First-principles data

| Crystal | Symmetry | System | Theory | Remark | Formation energy [eV per atom] |
|---|---|---|---|---|---|
| CeSn3S8 | Pm-3m | - | SevenNet-0 (machine-learned potential) | - | -0.45 |
| Sc3GaAl2P6 | C222, orthorhombic | - | DFT-PBEsol | - | -0.69 |
| Au3Ag2In | P2/m, monoclinic | - | optB88-vdW | doubtful: it includes the strain energy of another functional's geometry | -0.07 |
| Fr2TeCl6 | Fm-3m | - | DFT-r2SCAN | - | -1.50 |
| In3GaAl2As2P4 | Cm | - | r2SCAN+D3(BJ) | doubtful: it includes the strain energy of another functional's geometry | -0.48 |
| BiSbSeTe2 | Cm | - | r2SCAN+D4 | doubtful: it includes the strain energy of another functional's geometry | -0.27 |
| Ge3Si6C | R3m, rhombohedral | - | SevenNet-l3i5 (machine-learned potential) | - | 0.21 |
| Mg2B | C2/m, monoclinic | - | DFT-PBEsol | doubtful: it relaxed to a cell whose proportions differ from the given one's by over 8% | -0.05 |
| TaNb3As2P2 | Cm | - | BLYP | doubtful: it includes the strain energy of another functional's geometry | -0.63 |
| MoAl2Cu3 | C2, monoclinic | - | DFT-HSE06 | doubtful: a missing or small moment may come from starting with too little spin, or none | 0.09 |
| MnRhCl6 | C2, monoclinic | atomically thin sheet, 1-layer | r2SCAN+rVV10 | - | -1.09 |
| TiTaSb | I4/mmm | - | DFT-HSE06 | doubtful: it includes the strain energy of another functional's geometry | -0.42 |